Compound & System & Functional & Remark & Result \\
\hline
gaseous CoH2Cl⁻ & quartet, anion of: chlorodihydridocobalt & ωB97X-D3(BJ) & - & Hirshfeld atomic charge of Co -0.01 e; Hirshfeld (stockholder) charge of each H atom -0.25 e; Hirshfeld atomic charge of Cl -0.49 e; Co Hirshfeld spin population 2.74; Hirshfeld spin population on each H atom 0.08; Cl Hirshfeld spin population 0.09 \\
gaseous CoCl3 & name: cobalt trichloride & ωB97X-D3(BJ) & - & Hirshfeld atomic charge of Co 0.41 e; Hirshfeld (stockholder) charge of each Cl atom -0.14 e; Co Hirshfeld spin population 2.92; Hirshfeld spin population on each Cl atom 0.36 \\
gaseous Co(SiCl3)(CO) & name: carbonyl(trichlorosilyl)cobalt & ωB97X-D3(BJ) & - & Hirshfeld atomic charge of Co 0.24 e; Hirshfeld charge on the trichlorosilyl ligand -0.32 e; total Hirshfeld charge of the carbon monoxide ligand 0.09 e; Co Hirshfeld spin population 2.05; Hirshfeld spin population on the trichlorosilyl ligand 0.00; unpaired spin population on the carbon monoxide ligand from Hirshfeld analysis -0.05 \\
gaseous CoCp(CO)(NH3)⁻ & doublet, in loosely held pieces, anion of: ammine(carbonyl)(cyclopentadienyl)cobalt & ωB97X-D3(BJ) & - & Hirshfeld atomic charge of Co -0.07 e; Co Hirshfeld spin population 1.31 \\
gaseous Co(SiCl3)(CO)4 & name: tetracarbonyl(trichlorosilyl)cobalt & ωB97X-D3(BJ) & - & Hirshfeld atomic charge of Co -0.10 e; Hirshfeld charge on the trichlorosilyl ligand -0.11 e; minimum Hirshfeld charge on a single CO ligand 0.04 e; most positive carbonyl ligand charge (Hirshfeld) 0.08 e \\
gaseous CoCl2Br⁻ & quartet, anion of: bromodichlorocobalt & ωB97X-D3(BJ) & - & Hirshfeld atomic charge of Co 0.24 e; Hirshfeld (stockholder) charge of each Cl atom -0.41 e; Hirshfeld atomic charge of Br -0.42 e; Co Hirshfeld spin population 2.69; Hirshfeld spin population on each Cl atom 0.10; Br Hirshfeld spin population 0.10 \\
gaseous CoCl(NH2) & name: amidochlorocobalt & ωB97X-D3(BJ) & - & Hirshfeld atomic charge of Co 0.48 e; Hirshfeld atomic charge of Cl -0.33 e; Hirshfeld fragment charge of the amide (NH2) ligand -0.16 e; Co Hirshfeld spin population 2.71; Cl Hirshfeld spin population 0.06; Hirshfeld spin population on the NH2 ligand 0.23 \\
gaseous CoBr2⁺ & quintet, cation of: cobalt dibromide & ωB97X-D3(BJ) & a ground state's spin is unsure & Hirshfeld atomic charge of Co 0.63 e; Hirshfeld (stockholder) charge of each Br atom 0.19 e; Co Hirshfeld spin population 2.85; Hirshfeld spin population on each Br atom 0.57 \\